Computed values

Task: estimate the hybrid DFT (HSE06) result for silver at the aluminum position (AgAl) in AlN (charge 0, spin 1, about C1 symmetry, nucleus: Al with 4 N at 1.88 to 1.90 Å, 4.6 Å from the atom with the most spin) (remark: the isotropic part lacks core polarization).
Answer: smallest-magnitude principal value of the ²⁷Al hyperfine tensor -7.57 MHz, intermediate-magnitude principal value of the ²⁷Al hyperfine tensor -8.48 MHz and ²⁷Al principal hyperfine constant Aii (largest in magnitude) -8.77 MHz

Task: estimate the DD-RSH-CAM + a hydrogenic model with r2SCAN's band mass result for rhodium at the indium position (RhIn) in InN (remark: an unsure finite-size correction; less sure for a partly filled d or f shell; this method missed its lab check).
Answer: (2+/+) double donor level above the valence band 0.66 eV, (2+/+) double donor level below the conduction band 0.02 eV, (+/0) donor level above the valence band 0.68 eV and (+/0) donor level below the conduction band 0.00 eV

Task: estimate the CCSD(T)//ωB97X-D3(BJ) result for the gas-phase ion-pair formation e⁻ + LaCl2(OEt) → LaCl(OEt)⁺ + Cl⁻ + e⁻ (remark: not checked against measurements).
Answer: Eth (thermochemical, 0 K) 7.00 eV

Task: estimate the hybrid DFT (HSE06) result for a pair made of an oxygen-site vacancy and magnesium at the titanium position (VO–MgTi) in antiferrodistortive SrTiO3 (charge +1, spin 1/2, on the O site with 4 Sr and 2 Ti at a mean 2.49 Å, about C1 symmetry, nucleus: O with 2 Ti at 1.90 to 2.05 Å and 2 Sr at 2.62 to 2.68 Å, 2.85 Å from the atom with the most spin) (remark: this charge is never the stable one; some of the distortion may be the host's own).
Answer: ¹⁷O Fermi contact term -4.78 MHz, electron–nuclear dipolar coupling constant T for ¹⁷O (A∥ = A_iso + 2T) -5.29 MHz, ¹⁷O quadrupolar coupling constant CQ -1.37 MHz, η_EFG 0.82, net spin within the atom's Voronoi cell 0.030 electrons and spin-up minus spin-down s occupation in the atom's PAW sphere 0.001 electrons